{"compound": "Sc6Se5S (0 1 0)", "space_group": "C2/m", "system": "slab thickness = 17.1 Å", "method": "SevenNet-l3i5 (machine-learned potential)", "surface energy [J/m²]": 0.65}
{"compound": "Cd3SSeTe (0 1 0)", "space_group": "Cc", "system": "slab thickness = 3.8 Å", "method": "r²SCAN+D4", "surface energy [J/m²]": 0.34}
{"compound": "Sr3AuIn3Ge2 (10-10)", "space_group": "P-62m", "system": "slab thickness = 19.6 Å", "method": "r²SCAN+SOC", "density of states within about 0.2 eV of the Fermi level [states/eV per atom]": 0.324}
{"compound": "HfZr7N8", "space_group": "P-6m2", "system": "S replacing N (SN) (site 1 of 4), with 3.12% sulfur", "method": "r2SCAN", "lattice constant a [Å]": 3.194, "lattice constant c [Å]": 22.06, "mean distance from the doped site to its 6 nearest neighbours [Å]": 2.446, "change in volume per atom [%]": 1.462}